DFT results

HSE06 at r2SCAN's lattice gives the Ca–Be complex (Ca_Ga–Be_Ga) in β-gallium(III) oxide (C2/m, #12) (charge -1, at a 4-fold site of Ga and a 6-fold site of Ga, C1 symmetry) an average distance between the defect Be atom and 4 neighboring O atoms of 1.665 angstrom.

PBEsol + Landauer transport predicts that Ru substituting for Al at the Σ9 (221)[1-10] symmetric tilt grain boundary in CsCl-type NiAl (1.35 solute atoms per nm²) (remark: the same calculation in r2SCAN missed its lab check on pure metals' clean boundaries; a lower structure may exist; may not be converged) has an additional specific resistance due to the solute of 0.11 fΩ m², a specific resistance of 1.18 fΩ m², an average probability of electron reflection of 55.6 % and a Landauer–Büttiker conductance per unit area of 0.4728 ×10¹⁵ S/m².